According to PBEsol on rescaled r²SCAN geometries, oxygen trapped by the titanium vacancy in TiSi2 (titanium disilicide) (space group Cmcm) (remark: not checked against measurements) has a log₁₀(N_vac/N_host) for a trapped O fraction of 0.5 at T = 100 °C of -15.0, a log₁₀(N_vac/N_host) for a trapped O fraction of 0.5 at T = 400 °C of -8.7 and a log₁₀(N_vac/N_host) for a trapped O fraction of 0.5 at T = 800 °C of -5.8.

At the r2SCAN level, oxygen trapped by the aluminum vacancy in TiAl3 (titanium trialuminide) (space group I4/mmm) (most stable of the nonequivalent Al vacancy sites) (remark: not checked against measurements) shows a log₁₀(N_vac/N_host) for a trapped O fraction of 0.5 at T = 100 °C of -19.0, a log₁₀(N_vac/N_host) for a trapped O fraction of 0.5 at T = 400 °C of -10.8 and a log₁₀(N_vac/N_host) for a trapped O fraction of 0.5 at T = 800 °C of -7.0.

According to RPBE on rescaled r²SCAN geometries, oxygen trapped by the aluminum vacancy in NiAl (nickel monoaluminide) (space group Pm-3m) (remark: not checked against measurements; the lone vacancy reconstructs, with one Ni atom moved from its own site to a site of Al) has a log₁₀(N_vac/N_host) for a trapped O fraction of 0.5 at T = 100 °C of -18.1, a log₁₀(N_vac/N_host) for a trapped O fraction of 0.5 at T = 400 °C of -9.7 and a log₁₀(N_vac/N_host) for a trapped O fraction of 0.5 at T = 800 °C of -5.8.

At the PBEsol on rescaled r²SCAN geometries level, O trapped at a vacancy of Ni in Ni3Si (space group Pm-3m) (remark: not checked against measurements) shows a log₁₀(N_vac/N_host) for a trapped O fraction of 0.5 at T = 100 °C of -21.8, a log₁₀(N_vac/N_host) for a trapped O fraction of 0.5 at T = 400 °C of -12.6 and a log₁₀(N_vac/N_host) for a trapped O fraction of 0.5 at T = 800 °C of -8.3.